First-principles data

a learned potential, harmonic, on a structure that the potential relaxed and DFT didn't run on Mg2ZrBr6 (P3m1) finished: lowest Γ-point optical phonon frequency from a machine-learned potential (negative if imaginary) = 16 1/cm, highest Γ-point phonon frequency without LO-TO splitting (machine-learning potential) = 372 1/cm, lowest vibrational wavenumber among modes that double the unit cell (machine-learned force field, negative when imaginary) = 8 1/cm, imaginary soft-mode frequency from an ML potential (most negative value, 0 if none) = 0 1/cm, maximum phonon frequency (machine-learning potential) = 373 1/cm, average vibrational frequency calculated with a machine-learned force field = 158 1/cm